MnTi4(PO4)6 (R-3) | r²SCAN+U (remark: the magnetic order is undecided) | net spin moment 0.14 μB/atom
TlSr2CoO5 (P4/mmm) | r²SCAN+U | net spin moment 0.00 μB/atom
double perovskite Sr2NiTeO6 (C2/m) | r²SCAN+U | net spin moment 0.00 μB/atom
LaSn3 (P6_3/mmc) | GGA-PBE | net spin moment 0.00 μB/atom